DFT results

| Compound | Space group | Case | experiment | Theory | Remark | Result |
|---|---|---|---|---|---|---|
| Ba2GaPbN | P21/m | - | - | Boltzmann equation in r2SCAN+rVV10 | - | relative coherence contribution to the lattice thermal conductivity at 300 K (dispersion-corrected r2SCAN) 6.20 %; mean phonon Γ/ω (r2SCAN+vdW, 300 K) 3.1 % |
| Cu2 Ge1 Se2 Te1 | Cmc2<sub>1</sub> | - | - | HSE06+D3 | - | highest Γ-point phonon frequency without LO–TO splitting (HSE06) 304 cm⁻¹; HSE06 intensity of the strongest IR band as a share of the total IR intensity 23 %; HSE06 I<sub>IR</sub> of the most intense line 125 km/mol per formula unit; total IR intensity per unit volume (HSE06) 4.04 km/mol per Å³ |
| Nb3 Ni1 | Pm-3n | - | - | r²SCAN | - | net spin moment 0.00 μB per atom |
| Heusler YAg<sub>2</sub>In | - | - | - | r²SCAN | - | net spin moment 0.00 μB per atom |
| petzite (Ag₃AuTe₂) | - | - | - | r2SCAN+rVV10 | - | net spin moment 0.00 μB per atom |
| In2 S2 Te1 | I4<sub>1</sub>md | - | - | phonons at Γ and the response to a field (r2SCAN+rVV10) | - | DC dielectric constant specified in the AMSET settings 8.3; effective polar phonon energy 23 meV |
| Ga2 Ti1 Zn1 | P4/mmm | - | - | r²SCAN | - | crystal density 7.07 g/cm3; energy relative to competing phases -8 meV per atom; crystal binding energy relative to isolated atoms 3.37 eV/atom; total DOS at the Fermi energy 0.26 per eV per atom |
| alpha-quartz GeO2 | P3121 | - | GeO2 (amorphous, vitreous): Young's modulus = 43.3 GPa (298 K); GeO2 (rutile structure, P42/mnm): shear modulus = 150.8 GPa (298 K, isotropic average) | r2SCAN+rVV10 | - | shear modulus G 27 GPa; elastic modulus 67 GPa |
| Ca1 Cr1 O6 Te1 | Cc | - | - | r2SCAN+U | - | net spin moment 0.00 μB per atom |
| F6 N1 O2 Pt1 | Cmmm | (1 0 0) face | - | r2SCAN+rVV10 | - | surface energy 0.26 J/m^2 |
| CrUO4 | Pbcn | (111) surface | - | r²SCAN | - | valence band maximum below the vacuum level 4.48 eV |
| In6 Mo1 O12 | R-3 | - | - | Boltzmann equation in r2SCAN | - | fractional contribution of intermode tunnelling to κ<sub>ph</sub> at T = 300 K from the phonon Boltzmann equation in r2SCAN 34.13 %; ratio of largest to smallest principal lattice thermal conductivity at 300 K from the phonon Boltzmann equation at the r²SCAN level 1.20; lattice thermal conductivity along the least conductive direction at 300 K (BTE, r2SCAN) 2.07 W/mK; average frequency-normalised phonon linewidth at 300 K (Boltzmann transport, r2SCAN) 5.93 %; isotropic average of the lattice thermal conductivity tensor at 300 K (Boltzmann transport, r2SCAN meta-GGA) 2.21 W/mK |
| Mg1 O5 V2 | Cmcm | - | - | r²SCAN | - | maximum atomic magnetic moment μ<sub>max</sub> 0.69 μB; magnetization 0.00 T; energy gain of the FM state over the most stable alternative spin configuration -5 meV per magnetic atom |
| hexagonal FeGe | - | - | - | Meep, on r2SCAN | - | WGP extinction ratio at 365 nm 29.0 dB; optical transmission through the wire-grid polarizer (WGP) at 365 nm 65 % |
| chalcopyrite BeGeAs<sub>2</sub> | - | - | - | r2SCAN+rVV10 with the gap of HSE06, with independent particles | - | max. principal RI (λ = 1550 nm) 3.33 |
| Se4 Yb2 Zn1 | Fd-3m | - | - | HSE06 | - | computed band gap E<sub>g</sub> 1.21 eV |
| C4 Ta2 Ti3 | C2/m | - | - | r²SCAN | - | E<sub>f</sub> -0.89 eV/atom |
| Ce3 Ge1 Te2 | C2/m | (1 1 1) face | - | r²SCAN | - | vacuum work function 2.90 eV |
| Al1 As1 Ga2 Se3 | Cm | - | - | r2SCAN, from the elastic constants | - | longitudinal sound velocity v<sub>l</sub> (polycrystalline average) 4.19 km s⁻¹; polycrystalline shear wave velocity v<sub>s</sub> 2.46 km s⁻¹; elastic Debye temperature 275 K |
| T2-phase Nb<sub>5</sub>GeB<sub>2</sub> | - | spin-orbit: if heavy | - | isotropic Eliashberg theory in r2SCAN | - | superconducting T<sub>c</sub> within the isotropic approximation to Eliashberg theory 0.0 K |
| Al1 Cs3 O3 | P2<sub>1</sub>/c | (1 2 0) face | - | r²SCAN | - | surface energy 0.26 J/m^2 |
| CoPSe | Pbca | - | - | r2SCAN+rVV10 | - | bulk elastic modulus 143 GPa |
| Ag2CdSiTe4 | I-42m | - | - | an independent-particle absorption spectrum (r2SCAN+rVV10, shifted to HSE06's gap) | - | computed energy of the absorption threshold above the fundamental gap 0.07 eV; optical birefringence at 589 nm 0.259; refractive index n (λ = 589 nm) 3.41 |
| Ho2 I2 Si1 | R-3m | - | - | Boltzmann equation in the hybrid HSE06+D3 | - | ratio of largest to smallest principal lattice thermal conductivity at 300 K from the phonon Boltzmann equation at the HSE06 level 4.57; relative coherence contribution to the lattice thermal conductivity at 300 K (BTE, HSE06) 0.93 %; phonon ⟨Γ/ω⟩ at 300 K (HSE06, BTE) 0.71 %; phonon thermal conductivity κ<sub>ph</sub> in the direction where it is lowest, from the Boltzmann equation with HSE06 at 300 K 1.75 W/mK; orientation-averaged phonon thermal conductivity at 300 K calculated with the HSE06 hybrid functional 5.93 W/mK |
| MgCd2Se2S | Cmc21 | - | - | r²SCAN | - | hydrostatic piezoelectric coefficient d<sub>h</sub> 0.2 pC/N; minimum principal piezoelectric strain coefficient for a field along the polar axis -3.9 pC/N; max. piezoelectric shear coefficient d<sub>shear</sub> 11.8 pC/N; highest piezoelectric coupling k² for thickness-shear vibration 3.5 %; piezoelectric sensing figure of merit of a clamped film 4.2 GV/m |
| Ca1 O3 S1 | Pnma | - | - | r²SCAN | - | BTE-calculated LTC along the a axis at 300 K using r2SCAN 2.59 W/mK; lattice thermal conductivity along the b axis at 300 K (BTE, r2SCAN) 3.26 W/mK; c-axis κ<sub>lat</sub> at 300 K from first-principles Boltzmann transport (r²SCAN) 2.57 W/mK; mean free path above which phonons carry half of the heat at 300 K (Boltzmann transport, r²SCAN) 11.0 nm; lattice contribution to the thermal conductivity at 300 K (directional average, single isotope per element, r2SCAN + BTE) 2.82 W/mK; r2SCAN BTE 4ph share of heat-carrying phonon scattering at T = 300 K 19.7 % |
| Al8 Fe4 Lu1 | I4/mmm | gap: HSE06 | - | Meep, on r2SCAN | - | best focus (BF) difference between two pitches on the photomask 10.8 nm; dense-line contrast of the mask 91.2 % |
| Er2Pd3Ga5 | Cmc21 | - | - | r²SCAN | 4f moments left out | net spin moment 0.00 μB per atom |
| Ti4SnSi3 | P21/m | - | - | r²SCAN | - | atomic volume 16.1 A^3/atom |
| In1 Sb1 Se1 | Pnma | (0 0 1) face | - | r2SCAN+rVV10 | - | surface energy 0.30 J/m^2 |
| ZrAuGa | P-6m2 | - | - | r2SCAN+rVV10 | - | E<sub>f</sub> -0.68 eV/atom |
| chalcopyrite LiGaTe<sub>2</sub> | - | - | - | r2SCAN+rVV10 | - | crystal density 4.65 g/cm3; energy relative to competing phases -20 meV per atom; crystal binding energy relative to isolated atoms 3.12 eV/atom |